Computed values

| formula | space group | theory | remark | formation energy [eV/atom] | experiment |
|---|---|---|---|---|---|
| CsCOF3 | P21/c | r2SCAN+D4 | - | -2.18 | - |
| W3OsS4 | P-1 | DFT (PBEsol) | - | -0.28 | - |
| Sn3SiS4Te4 | P1 | LAK | doubtful: it includes the strain energy of another functional's geometry | -0.31 | - |
| AgInSe2 | Pna21 | WC | doubtful: it includes the strain energy of another functional's geometry | -0.34 | AgInSe2 (I-42d): formation enthalpy = -241.8 kJ/mol |
| LuWO4 | P2/c | HSE06 hybrid DFT | doubtful: it includes the strain energy of another functional's geometry | -2.67 | - |
| Mn3ReAl2 | Amm2 | DFT (PBEsol) | doubtful: it relaxed to a cell whose proportions differ from the given one's by over 8% | -0.26 | - |
| MgPb4Se5 | C2/m | r2SCAN+SOC | doubtful: it includes the strain energy of another functional's geometry | -0.72 | - |
| PtCu2Al2 | P3m1 | DFT (PBEsol) | - | -0.46 | - |
| NaAlSe2 | I-42d | AM05 | doubtful: it includes the strain energy of another functional's geometry | -0.98 | - |
| Co2AlSi | P4/mmm | PET-OMat-S (machine-learned potential) | - | -0.57 | - |
| CsRbH2Cl4 | I422 | HSE06 hybrid DFT | - | -1.35 | - |
| TaNbW2Co6Ni6 | Imm2 | r2SCAN+rVV10 | doubtful: it includes the strain energy of another functional's geometry | -0.08 | - |